Calculated properties

When a thin film exposing the (100) face of FePd2Cu (approximately 8 Å in thickness, {110}-oriented in the parent tetragonal frame, nickel in place of the outermost copper) is calculated with DFT-PBEsol, the average nearest-neighbor distance ⟨d_NN⟩ is 2.543 angstrom, the thickness d from the bottommost to the topmost atom is 5.827 angstrom and the nearest-neighbour distance from a substitution site to the rest of the slab is 2.525 angstrom.

We ran DFT-r2SCAN on the (110) surface of CaLaCuGa (space group F-43m) (5.1 Å film) and found that its average nearest-neighbor distance ⟨d_NN⟩ is 2.825 angstrom, its slab thickness between the outermost nuclei is 3.461 angstrom and its shortest interatomic distance d_min is 2.750 angstrom.

When a (010) slab of GaAlN2 (space group Cm) (4.7 Å thick) is calculated with DFT-r2SCAN, the average nearest-neighbor distance ⟨d_NN⟩ is 1.839 angstrom, the slab thickness between the outermost nuclei is 3.220 angstrom and the shortest interatomic distance d_min is 1.784 angstrom.

When a (110) slab of RhAu2Zn3 (space group P4/mmm) (6.4 Å thick) is calculated with DFT-r2SCAN, the average nearest-neighbor distance ⟨d_NN⟩ is 2.639 angstrom, the slab thickness between the outermost nuclei is 4.375 angstrom and the shortest interatomic distance d_min is 2.526 angstrom.

We ran r2SCAN+rVV10 on an isolated sheet of SnGeO3 (space group P2_1/c) (2 ML) and found that its average nearest-neighbor distance ⟨d_NN⟩ is 1.833 angstrom, its thickness d from the bottommost to the topmost atom is 12.39 angstrom and its mean spacing of neighbouring layers is 6.652 angstrom.

We ran DFT-r2SCAN on a (11-20) slab of YSc2S3 (space group P-3m1) (5.6 Å thick) and found that its average nearest-neighbor distance ⟨d_NN⟩ is 2.562 angstrom, its slab thickness between the outermost nuclei is 3.909 angstrom and its shortest interatomic distance d_min is 2.448 angstrom.

We ran DFT-r2SCAN on a (110) slab of V4CrMn (space group P4/mmm) (4.1 Å thick) and found that its average nearest-neighbor distance ⟨d_NN⟩ is 2.278 angstrom, its slab thickness between the outermost nuclei is 1.900 angstrom and its shortest interatomic distance d_min is 2.251 angstrom.

When a (11-20) slab of Al2PAs (space group R-3m) (3.6 Å thick) is calculated with DFT-r2SCAN, the average nearest-neighbor distance ⟨d_NN⟩ is 2.333 angstrom, the slab thickness between the outermost nuclei is 2.407 angstrom and the shortest interatomic distance d_min is 2.297 angstrom.

We ran DFT-r2SCAN on a (10-10) slab of VGaO3 (space group P6_3/mmc) (10.9 Å thick) and found that its average nearest-neighbor distance ⟨d_NN⟩ is 1.909 angstrom, its slab thickness between the outermost nuclei is 10.20 angstrom and its shortest interatomic distance d_min is 1.791 angstrom.

We ran DFT-r2SCAN on a (010) slab of RhGeO4 (space group Cmmm) (12.6 Å thick) and found that its average nearest-neighbor distance ⟨d_NN⟩ is 1.886 angstrom, its slab thickness between the outermost nuclei is 11.95 angstrom and its shortest interatomic distance d_min is 1.829 angstrom.

When a (100) slab of MgZn3O4 (space group I4/mmm) (8.5 Å thick) is calculated with DFT-HSE06, the average nearest-neighbor distance ⟨d_NN⟩ is 2.109 angstrom, the slab thickness between the outermost nuclei is 6.445 angstrom and the shortest interatomic distance d_min is 2.067 angstrom.

When a (010) slab of In2S3 (space group Fddd) (10.7 Å thick) is calculated with DFT-r2SCAN, the average nearest-neighbor distance ⟨d_NN⟩ is 2.537 angstrom, the slab thickness between the outermost nuclei is 9.204 angstrom and the shortest interatomic distance d_min is 2.473 angstrom.

We ran DFT-r2SCAN on a (100) slab of zhangpeishanite (BaFCl) (10.9 Å thick) and found that its average nearest-neighbor distance ⟨d_NN⟩ is 2.770 angstrom, its slab thickness between the outermost nuclei is 8.863 angstrom and its shortest interatomic distance d_min is 2.513 angstrom.

We ran DFT-r2SCAN on a (110) slab of Hf5RuRh4 (space group P4/mmm) (9.3 Å thick) and found that its average nearest-neighbor distance ⟨d_NN⟩ is 2.699 angstrom, its slab thickness between the outermost nuclei is 7.076 angstrom and its shortest interatomic distance d_min is 2.595 angstrom.

When a (010) slab of La2InGe (space group Amm2) (6.9 Å thick) is calculated with DFT-r2SCAN (remark: doubtful: the cell's symmetry or starting geometry may have kept it from a lower structure), the average nearest-neighbor distance ⟨d_NN⟩ is 2.974 angstrom, the slab thickness between the outermost nuclei is 4.775 angstrom and the shortest interatomic distance d_min is 2.751 angstrom.

We ran DFT-PBEsol on a (001) slab of ThPo2Br2 (space group C2/m) (13.5 Å thick) and found that its average nearest-neighbor distance ⟨d_NN⟩ is 2.952 angstrom, its slab thickness between the outermost nuclei is 11.44 angstrom and its shortest interatomic distance d_min is 2.881 angstrom.

We ran DFT-PBEsol on a (11-20) film of Y2CuAs2 (about 8 Å thick (on the ordered crystal's own axes), with Li for the outermost Cu) and found that its average nearest-neighbor distance ⟨d_NN⟩ is 2.609 angstrom, its thickness d from the bottommost to the topmost atom is 7.466 angstrom and its nearest-neighbour distance from a substitution site to the rest of the slab is 2.431 angstrom.

When a (001) film of MnGaSn (about 12 Å thick, with Ge for the outermost Sn) is calculated with DFT-PBEsol, the average nearest-neighbor distance ⟨d_NN⟩ is 2.618 angstrom, the thickness d from the bottommost to the topmost atom is 9.572 angstrom and the nearest-neighbour distance from a substitution site to the rest of the slab is 2.645 angstrom.

We ran DFT-r2SCAN on the (001) surface of IrPt2B2 (space group C2/m) (10.8 Å film) and found that its average nearest-neighbor distance ⟨d_NN⟩ is 2.068 angstrom, its slab thickness between the outermost nuclei is 9.510 angstrom and its shortest interatomic distance d_min is 2.004 angstrom.

When the (11-20) surface of PtPd2Ge4 (space group R-3m) (7.9 Å film) is calculated with DFT-r2SCAN, the average nearest-neighbor distance ⟨d_NN⟩ is 2.469 angstrom, the slab thickness between the outermost nuclei is 6.232 angstrom and the shortest interatomic distance d_min is 2.421 angstrom.

When a (110) slab of Sr2In3Bi2 (space group C2/m) (14.2 Å thick) is calculated with DFT-PBEsol, the average nearest-neighbor distance ⟨d_NN⟩ is 3.073 angstrom, the slab thickness between the outermost nuclei is 12.33 angstrom and the shortest interatomic distance d_min is 2.882 angstrom.

We ran DFT-PBEsol on the (010) surface of UAg2Tl2Se4 (space group C2/m) (8.3 Å film) and found that its average nearest-neighbor distance ⟨d_NN⟩ is 2.691 angstrom, its slab thickness between the outermost nuclei is 6.643 angstrom and its shortest interatomic distance d_min is 2.529 angstrom.

When a (110) slab of HfTa5Mo4 (space group P4/mmm) (9.1 Å thick) is calculated with DFT-r2SCAN, the average nearest-neighbor distance ⟨d_NN⟩ is 2.702 angstrom, the slab thickness between the outermost nuclei is 6.811 angstrom and the shortest interatomic distance d_min is 2.589 angstrom.

When a (110) slab of inverse Heusler Mn2FeAl (8.0 Å thick) is calculated with DFT-PBEsol (remark: doubtful), the average nearest-neighbor distance ⟨d_NN⟩ is 2.375 angstrom, the slab thickness between the outermost nuclei is 6.348 angstrom and the shortest interatomic distance d_min is 2.315 angstrom.